Within r2SCAN, Ca2NiGe2 (C2/m) is found to have a mean Ca Bader volume of 14.2 Å³, a mean Ni Bader volume of 18.3 Å³ and a mean Ge Bader volume of 28.3 Å³.
Within r2SCAN, BaSr2ZrO5 (Immm) is found to have a Ba 5p orbital occupancy per atom of 5.9, a DOS-weighted average of E − E_VBM over occupied Ba 5p states of -11.42 eV, a Zr 4d orbital occupancy per atom of 1.9, a DOS-weighted average of E − E_VBM over occupied Zr 4d states of -2.59 eV, an O 2p orbital occupancy per atom of 5.2 and a DOS-weighted average of E − E_VBM over occupied O 2p states of -1.39 eV.
Within r²SCAN+rVV10, orthorhombic barium dysprosium sulfide (BaDy2S4) (Pnma, no. 62) is found to have an average partial charge on barium by Bader partitioning of 1.48 e, an average partial charge on dysprosium by Bader partitioning of 1.97 e and an average partial charge on sulfur by Bader partitioning of -1.36 e.
cubic barium calcium copper oxide (Ba4CaCu3O9) (Pm-3n, no. 223) was studied in r2SCAN, where its ε2^inter(3 eV) equals 1.7 and its ε2^inter(5 eV) equals 2.1.